First-principles data

Within PBEsol, Ta2V3W (R-3m) (-2% biaxial strain in the (11-20) plane) is found to have a calculated E_gap of 0.00 eV.
InSSc2 (No. 166) (uniaxial strain ∥ [1-100]: -3%) was studied in WC, where its density of states within about 0.2 eV of the Fermi energy equals 0.521 states/eV per atom and its Fermi-surface average of vF equals 3.911 10⁵ m/s.
Within HSE06, Al2Au2Li2Sr (No. 166) (at the lattice parameters of SrMg2Au2Al2) is found to have a bulk elastic modulus of 29 GPa.
Within HSEsol, RhGa2 (P4/mmm) is found to have a density of states within about 0.2 eV of the Fermi energy of 0.335 states/eV per atom and a Fermi-surface average of vF of 9.378 10⁵ m/s.
O6PbSn2Zr (No. 99) was studied in HSE06, where its unit-cell parameter a equals 4.115 Å, its c lattice constant equals 8.299 Å, its crystallographic density Dx equals 7.465 g/cc, its mean NN distance equals 2.124 Å, its shortest bond length from Zr to its first coordination sphere equals 1.993 Å and its d_max from Zr to its first coordination shell equals 2.194 Å.
Within r2SCAN, Cu4GaZr (No. 216) is found to have a cell volume per atom of 13.7 Å³/atom.
Ga4Al4Se7S (P3m1) (+1.5% biaxial strain in the (0001) plane) was studied in HSE06+D3, where its calculated minimum direct band gap equals 1.678 eV, its strain energy equals 4.180 meV per atom and its average in-plane stress (tensile positive) equals 1.795 GPa.
Within SCAN+rVV10, Sn3Si2 (Imma) is found to have a density of states within about 0.2 eV of the Fermi energy of 0.039 states/eV per atom.
Br4Fr3K (No. 65) (uniaxial strain ∥ [010]: +3%) was studied in DD-r2SCANH, where its calculated E_gap equals 6.65 eV.
MgPb3Se3Te (No. 25) was studied in r2SCAN, where its photon energy at which the absorption coefficient reaches 10 μm⁻¹ equals 1.703 eV, its power reflection coefficient at 589 nm equals 46.20 %, its n at 589 nm equals 4.945, its k (589 nm) equals 1.192, its n at 193 nm equals 1.202 and its k (193 nm) equals 1.588.
C3Zr2 (No. 63) (at the lattice parameters of Zr2B3) was studied in r2SCAN+rVV10, where its density of states within about 0.2 eV of the Fermi energy equals 0.257 states/eV per atom.
Within PBEsol, O2SYb2 (No. 164) (remark: doubtful) is found to have a CBM effective mass of 0.64 m_0.